DFT results

With r²SCAN, we obtain for TiVNi$_2$Sb$_2$ in I$\bar{4}$2d a volume of 17.3 Å³/atom. Calculations on AuF5 in C2/c with r2SCAN+rVV10 yield a bulk modulus of 26 GPa.